Simulation summary

## InGaAsSb (Pmm2), Al substituting for Ga, 1 in 8
WC results
remark: doubtful: it includes the strain energy of another functional's geometry
substitution energy: -0.21 eV

## Al3Zr (C2/m), W substituting for Zr, 1 out of 8
PBEsol results
substitution energy: 2.17 eV